4H-SiC [P63mc], Cl_C-B_C, 4H polytype, charge +1, spin 1/2, on the hexagonal site of C and the quasi-cubic site of C, about Cs symmetry, nucleus: C with 4 Si at 1.88 Å, 4.36 Å from the atom with the most spin by PBEsol on HSE06 geometries -> ¹³C Fermi contact term a 19.9 MHz, ¹³C anisotropic hyperfine parameter b (A∥ = a + 2b) 1.73 MHz, spin-up minus spin-down electron count in the atom's Voronoi cell 0.018 electrons
diamond (C), Mo_C defect, charge 0, spin 1, about Td symmetry, nucleus: C with 4 C at 1.52 to 1.54 Å, 5.07 Å from the atom with the most spin, mean of 12 alike by DD-PBE0 on HSE06 geometries -> ¹³C Fermi contact term a 0.86 MHz, ¹³C anisotropic hyperfine parameter b (A∥ = a + 2b) 0.14 MHz, spin-up minus spin-down electron count in the atom's Voronoi cell 0.001 electrons
monoclinic HfO2 [P21/c], C on O's site next to Sn on Hf's site, charge +1, spin 1/2, on the O site with 3 Hf at a mean 2.08 Å, about C1 symmetry, nucleus: C with 1 O at 1.41 Å, 1 Sn at 2.14 Å and 2 Hf at 2.31 to 2.33 Å, part of the defect and with the most spin by r2SCAN on HSE06 geometries (remark: this charge is never the stable one; in a test radical the isotropic part was over 25% off the all-electron value) -> ¹³C Fermi contact term a 158 MHz, ¹³C anisotropic hyperfine parameter b (A∥ = a + 2b) 66.0 MHz